Simulation summary

compound; case; functional; remark; fluorine–hafnium bond length [Å]
fluorinated (-111) facet of m-HfO₂ (θ_F = 18.3 nm⁻²); "surface F atom (bonded to Hf; 0.5 Å below the adsorbate-free surface's top heavy atom) beside intact adsorbed MeSH, adsorption density 0.76 nm⁻²"; r2SCAN+rVV10; "the surface is metastable, as it has a lower form; a bond of the surface opens"; 1.91